First-principles data

We ran r²SCAN on decohesion at a (100) layer of fluorine atoms substituting for nitrogen in N1 Ti1 (Fm-3m, No. 225) (F coverage 2.79 nm⁻², i.e. 1 per 4 surface primitive cells, neutral supercell, 2.12 Å interplanar spacing at the cut, both fracture faces terminated by Ti and N) and found that its decohesion stress at 2.2 Å opening without atomic relaxation is 2.50 GPa.